When Au1 Fe1 Pd6 (P4/mmm) (+0.5% biaxial strain in the (110) plane) is calculated with GGA-PBE, the net magnetic moment μ is 0.61 μB/atom.

When Fe (Im-3m) is measured, the saturation moment per atom is 2.22 μB (bulk). We ran r2SCAN+rVV10 on Fe (Fm3̄m) (spins ferromagnetic) (remark: doubtful) and found that its net magnetic moment μ is 2.80 μB/atom.

We ran GGA-PBEsol on Co4 Fe7 Ni3 (P4/mmm) (-1.5% uniaxial strain along [001]) and found that its net magnetic moment μ is 1.98 μB/atom.

We ran HSE06 on O4 Ta1 Ti1 (P4̄2₁m) (-2.25% biaxial strain in the (001) plane, other dimensions held) and found that its net magnetic moment μ is 0.17 μB/atom.

When Ag1 Co1 Y2 (P4/mmm) (on the lattice of Ca2CoAg) is calculated with GGA-PBEsol, the net magnetic moment μ is 0.15 μB/atom.

We ran GGA-PBE on Cr1 Ni2 Pb3 (I4₁/amd) and found that its net magnetic moment μ is 0.00 μB/atom.

Experimentally, CuCr2S4 (Fd-3m) has a saturation moment per atom of 0.654 μB (spinel, 4 K). When spinel CuCr₂S₄ (started as I41/amd) is calculated with GGA-PBEsol, the net magnetic moment μ is 0.72 μB/atom.

We ran GGA-PBE on O8 Ta1 V2 W1 (Cmm2) (remark: not the ground state) and found that its net magnetic moment μ is 0.24 μB/atom.

We ran r²SCAN on V2O2Se (I4/mmm) and found that its net magnetic moment μ is 0.80 μB/atom.

When an atomically thin sheet of Br6 Cu2 Mn1 (on the lattice of Cu2ReBr6) is calculated with GGA-PBE, the net magnetic moment μ is 0.33 μB/atom.

We ran PBE+U on Ca3 Mn2 O9 Ti1 (P3̄m1) and found that its net magnetic moment μ is 0.00 μB/atom.

When C1 Ge1 Ni1 (F4̄3m) (on the lattice of NiSiC) is calculated with GGA-PBE, the net magnetic moment μ is 0.00 μB/atom.

We ran PBE+U on Fe7 Gd6 Pt16 (Fm3̄m) and found that its net magnetic moment μ is 1.00 μB/atom.

When ordered FeSe₀.₂₅Te₀.₇₅ (P4mm) is calculated with PBE+D3(BJ), the net magnetic moment μ is 0.98 μB/atom.

We ran PBE+U on F6 Fe1 Li1 V1 (P4₂nm) and found that its net magnetic moment μ is 0.00 μB/atom.

When S2 V1 (Pa3̄) is calculated with LDA, the net magnetic moment μ is 0.43 μB/atom.

When unstrained CoFe (Pm-3m) is measured, the saturation moment per atom is 2.4 μB (nearly complete atomic order). When CsCl-type CoFe (+1% uniaxial strain along [111]) is calculated with WC, the net magnetic moment μ is 2.22 μB/atom.

We ran AM05 on Co1 Fe1 Pd1 (P3m1) (+2% uniaxial strain along [0001]) and found that its net magnetic moment μ is 1.56 μB/atom.

We ran GGA-PBE on Co3 Fe3 Pt2 (P4̄m2) (-0.5% biaxial strain in the (001) plane) and found that its net magnetic moment μ is 1.76 μB/atom.

We ran GGA-PBE on Co3 Cu1 Ni4 (P4mm) and found that its net magnetic moment μ is 0.92 μB/atom.

We ran GGA-PBEsol on F5 Mo2 (C2/c) (on the lattice of Cr2F5) and found that its net magnetic moment μ is 1.00 μB/atom.

We ran r²SCAN on ScCo4Si (P-6m2) and found that its net magnetic moment μ is 0.94 μB/atom.

We ran GGA-PBE on Cd1 Cr1 Se2 (R3m) (-2% uniaxial strain along [11-20]) and found that its net magnetic moment μ is 1.00 μB/atom.

When Ag4 Fe1 Ni3 O8 (C2/m) is calculated with PBE+U, the net magnetic moment μ is 0.20 μB/atom.

When ordered MnP₀.₅As₀.₅ (Pmc2₁) is calculated with LAK, the net magnetic moment μ is 1.15 μB/atom.

When Co6 Fe1 Mn1 (P4/mmm) (at 3 GPa) is calculated with GGA-PBEsol, the net magnetic moment μ is 0.67 μB/atom.

When Ca1 Mn1 N2 (P6₃/mmc) (spins alternating (0001) planes) is calculated with LDA, the net magnetic moment μ is 0.00 μB/atom.

We ran WC on Ce3 In1 O1 (Pm3̄m) and found that its net magnetic moment μ is 0.27 μB/atom.

When Fe1 Ni6 Os1 (C2/m) (-3% biaxial strain in the (001) plane) is calculated with GGA-PBE, the net magnetic moment μ is 0.55 μB/atom.

When SnVS3Se (P3m1) (at 6 GPa) is calculated with LDA, the net magnetic moment μ is 0.00 μB/atom.

We ran LDA on Ir1 Mn1 (P4/mmm) (+1.2% biaxial strain in the (001) plane) and found that its net magnetic moment μ is 0.00 μB/atom.

When Bi2 Mn1 O6 Sc1 (R3) is calculated with GGA-PBE, the net magnetic moment μ is 0.40 μB/atom.